We ran HSE06 (partly with r2SCAN force constants) + T-matrix and Boltzmann transport on an interstitial silicon atom in gallium phosphide (1×10²⁰ cm⁻³ of defects in the +2 charge state, neglecting phonon-carrier scattering) (remark: the same calculation in r2SCAN missed its lab check on dopants that give free carriers; the defect's scattering is probably a little low; from a small supercell, whose images affect the defect strongly) and found that its κ_L (300 K, boundary MFP 20 nm) is 6.09 W m-1 K-1, its κ_L (300 K, boundary MFP 100 nm) is 13.3 W m-1 K-1 and its κ_L (300 K, boundary MFP 1000 nm) is 30.9 W m-1 K-1.
When a Zn atom (bonded to 3 O; 2.58 Å from the defect) at interstitial H (charge -1; as a hydroxyl; nearest metals Zn at 2.6 Å, Zn at 2.6 Å, Zn at 2.6 Å, Zn at 2.7 Å and Zn at 2.7 Å) in amorphous gallium zinc oxide with an atomic Ga:Zn ratio of 2:1 is calculated with LAK on r2SCAN geometries (remark: such values missed their lab check; a learned potential made the glass; metals trap two of the electrons, and in HSE06 such forms are almost never as stable as charge +1; includes a lasting rearrangement of the glass), the QCC C_Q for Zn-67 is -21.9 MHz.
When the reaction O(surface) + 2 HCl(g) → 2 Cl(surface) + H2O(g) on Cl-substituted rutile SnO2(110) (initially bare, 4.7 O/nm² replaced, 2 Cl per O) (A = 1.29 nm² per surface cell) is calculated with RPBE//r2SCAN+rVV10 (remark: not checked against measurements; sensitive to the slab's thickness), the integral reaction energy at this coverage, averaged from zero coverage is -0.72 eV and the average reaction energy from 3.1 per nm² to this coverage is 0.07 eV.
When an isolated system of one neutral carbon atom and one neutral copper atom (lowest-energy electronic solution found, vs. two non-interacting atoms) is calculated with scalar-relativistic MP2 (remark: not checked against measurements), the E_int at R = 1.5 Å is -1.485 eV.
We ran HSE06 on r2SCAN geometries on an O atom (bonded to 2 In, 1 Ga and 1 Zn; 3.99 Å from the defect) at an O vacancy holding one H (charge -1; as H on metal; the missing O was bonded to 2 In and 1 Zn; nearest metals In at 1.7 Å, In at 2.1 Å, Zn at 2.1 Å, In at 3.4 Å and In at 3.5 Å) in amorphous multicomponent oxide with In, Ga and Zn cations in a mole ratio of 4:2:3 (remark: such values missed their lab check; a learned potential made the glass; metals trap two of the electrons, and in HSE06 such forms are almost never as stable as charge +1; the sign means little, as η is near 1) and found that its ¹⁷O NMR quadrupolar coupling parameter C_Q is 1.88 MHz.
When nitrogen substituting for oxygen in monoclinic gallium oxide (O site with 3 Ga ligands, mean bond length 1.91 Å, net spin moment 0 μB when the charge is +3 and 1 μB when it is +2, metastable geometry at charge +3) is calculated with r²SCAN (remark: one charge is never the lowest (negative U); a lower electronic state was found; one charge would lose its carrier to a band; such energies were too low in their lab check), the vertical optical emission energy, conduction band to defect, charge +3 before capture is 1.93 eV.
We ran scalar-relativistic r2SCAN on an isolated pair of neutral Ti and Nb atoms (lowest electronic state found, the interaction energy over the bare nuclei's repulsion) (remark: not checked against measurements; r2SCAN's free Ti atom has a configuration that isn't the lowest in CCSD(T)) and found that its ratio of the interatomic potential to the unscreened nuclear Coulomb repulsion at 1.5 Å is 0.000569, its ratio of the interatomic potential to the unscreened nuclear Coulomb repulsion at 1.6 Å is 0.000132, its ratio of the interatomic potential to the unscreened nuclear Coulomb repulsion at 1.8 Å is -0.000286 and its ratio of the interatomic potential to the unscreened nuclear Coulomb repulsion at 2 Å is -0.000379.
We ran transition-state theory on r2SCAN+rVV10 on the reaction PH3(g) → PH2* + H* (dissociative adsorption) at the two atoms of one dimer (bare Si and bare Si) on clean silicon (001) 2×1 surface with one phosphorus atom in the nearest like top-layer site not bonded to the site (lateral cell area of 2.36 nm²) (remark: this method missed its lab check on barriers) and found that its log10(rate/s⁻¹) per free site from the gas at 1 Torr, 1000 °C is 4.5.
We ran r2SCAN+rVV10 on pyridine adsorbed on Ru(0001), with a full layer of H in fcc hollows (coverage 0.99 per nm², intact) and found that its adsorption-induced deformation energy of the surface is 0.00 eV, its adsorbate preparation energy is 0.00 eV, its interaction energy (E_int) of the distorted fragments, adsorbate and surface is -0.53 eV and its nonlocal dispersion contribution to the adsorption energy is -0.40 eV.
When the aqueous cleavage of the Ge-Si bond of Ge(OSiH3)3-SiH3 (a cluster model of SiGe under its native oxide) by F⁻ (with 3 extra explicit water molecules and 1 M etchant, via an associative route) is calculated with LC-ωPBE-D3(BJ)/SMD//B3LYP-D4 (remark: this method missed its lab check; the change with temperature is unreliable; B3LYP-D4 and ωB97M-V disagree, so the saddle may be misplaced; ωB97M-V's barriers for Ge and SiGe are far above those from measured etch rates), the log10 of the Eyring rate constant per bond (s⁻¹) at 80 °C and 1 M etchant is -15.8.
We ran DD-RSH-CAM on Ni on In's site in zinc-blende InAs in F-43m (remark: this charge state isn't settled) and found that its closest nickel–arsenic distance, charge state -1 is 2.49 angstrom and its Ni off-site displacement, q = -1 is 0.06 angstrom.
When an H atom (neighbours Zn at 1.67 Å (which has 3 O), Zn at 1.81 Å (3 O); nearest O at 2.84 and 2.84 Å) at an O vacancy holding two H (charge +2; as one H on metal and a hydroxyl; the missing O was bonded to 1 In and 3 Zn; nearest metals Zn at 2.0 Å, Zn at 2.3 Å, Zn at 2.4 Å, In at 2.4 Å and Zn at 3.2 Å) in amorphous In-Zn oxide (In:Zn = 1:3) is calculated with LAK on r2SCAN geometries (remark: such values missed their lab check, which had only other elements; a learned potential made the glass), the ²H C_Q is 0.038 MHz and the asymmetry parameter η of the electric field gradient tensor is 0.87.
We ran rev-vdW-DF2 on CH3C(C)CH2* -> CH3C(C)CH* + H* on γ-TiAl(110) with Al termination and found that its d(C–H) at the transition state for the bond being cleaved is 1.44 angstrom, its imaginary frequency of the transition state (magnitude, rigid slab) is 747 1/cm, its net QTAIM charge on the adsorbate in the transition state is -3.01 e and its change in forward activation energy on including zero-point energy is -0.16 eV.
We ran RPBE ΔSCF on r2SCAN+rVV10 geometries on an O atom (bonded to H and O; donating an H bond to O) of intact adsorbed H2O2 on 0.25 ML O(fcc)/Ir(111)-(2×2) (at a coverage of 0.98/nm²) (remark: at best metastable, as a reacted form is lower) and found that its binding energy of the O 1s photoemission line (zero at the Fermi level, calibrated using one measured line) is 531.59 eV.
We ran r2SCAN+rVV10 on a full inhibitor layer of aniline (bound by aniline → C6H6N* + H*) on bare amorphous HfO2 (1.19 nm² cell, 1.7 molecules per nm²) (remark: one patch of a glass that a learned potential made; some protons have moved) and found that its van der Waals surface coverage is 0.60, its D_max of the openings in the layer is 4.1 angstrom and its average height of each molecule's highest atom above the surface is 3.0 angstrom.
We ran transition-state theory on r2SCAN+rVV10 on the reaction CH3O3S* + H2O → MeSO3H + OH* at a full inhibitor layer of methanesulfonic acid (bound by MeSO3H + NH2* → CH3SO3* + NH3; 3.4 per nm²) on amorphous Si3N4 with 4.3 NH2 and 4.3 NH per nm² (1.16 nm² cell, gas at 10 Pa) (remark: this method missed its lab check on layers' densities and losses; its edge-sharing tetrahedra may be unusually reactive; one patch of a glass that a learned potential made; the loss may only thin the layer; the slab has a lower form) and found that its log10 of net reaction events per site per second at 150 °C, disregarding competing reactions is -13.0, its log10 of net reaction events per site per second at 250 °C, disregarding competing reactions is -10.4, its log10 of net reaction events per site per second at 350 °C, disregarding competing reactions is -8.6 and its log10 of net reaction events per site per second at 450 °C, disregarding competing reactions is -7.3.